First-principles data

formula & space group & case & theory & result \\
\hline
tetragonal MgZr$_{4}$N$_{5}$ & I4/m & - & r²SCAN & surface energy of the most stable facet and termination in the N-rich limit 1.51 J m-2; work function of the most stable termination of the lowest-energy surface in the N-rich limit 2.24 eV \\
tetragonal Ti$_{4}$VN$_{4}$ & I4/m & - & r²SCAN & surface energy of the most stable facet and termination in the N-rich limit 1.66 J m-2; work function of the most stable termination of the lowest-energy surface in the N-rich limit 2.99 eV \\
orthorhombic HfTi$_{3}$N$_{4}$ & Cmmm & rich: N & LDA & surface energy of the most stable facet and termination in the N-rich limit 1.57 J m-2; work function of the most stable termination of the lowest-energy surface in the N-rich limit 2.85 eV \\
monoclinic Zr$_{5}$N$_{6}$ & C2/m & - & r²SCAN & surface energy of the most stable facet and termination in the N-rich limit 1.30 J m-2; work function of the most stable termination of the lowest-energy surface in the N-rich limit 2.60 eV \\
orthorhombic Y$_{2}$ZrN & Immm & - & r²SCAN & surface energy of the most stable facet and termination in the N-rich limit 1.01 J m-2; work function of the most stable termination of the lowest-energy surface in the N-rich limit 2.98 eV \\
Zr4AlN2 & Cmcm & - & r²SCAN & surface energy of the most stable facet and termination in the N-rich limit 1.70 J m-2; work function of the most stable termination of the lowest-energy surface in the N-rich limit 3.63 eV \\
AlTi$_{4}$N$_{3}$ MAX phase & - & - & r²SCAN & surface energy of the most stable facet and termination in the N-rich limit 1.92 J m-2; work function of the most stable termination of the lowest-energy surface in the N-rich limit 3.48 eV \\
Hf3N & R-3c & - & r²SCAN & surface energy of the most stable facet and termination in the N-rich limit 2.02 J m-2; work function of the most stable termination of the lowest-energy surface in the N-rich limit 4.02 eV \\
monoclinic Zr$_{4}$BN$_{3}$ & C2/m & rich: N & r²SCAN & surface energy of the most stable facet and termination in the N-rich limit 1.55 J m-2; work function of the most stable termination of the lowest-energy surface in the N-rich limit 2.74 eV \\
orthorhombic Sc$_{3}$AsN & Cmcm & - & r²SCAN & surface energy of the most stable facet and termination in the N-rich limit 1.17 J m-2; work function of the most stable termination of the lowest-energy surface in the N-rich limit 3.33 eV \\
hexagonal Ti$_{3}$SnN$_{2}$ & P6$_{3}$/mmc & - & r²SCAN & surface energy of the most stable facet and termination in the N-rich limit 1.36 J m-2 \\
tetragonal ScZr$_{4}$N$_{4}$ & I4/m & - & r²SCAN & surface energy of the most stable facet and termination in the N-rich limit 1.59 J m-2; work function of the most stable termination of the lowest-energy surface in the N-rich limit 2.64 eV \\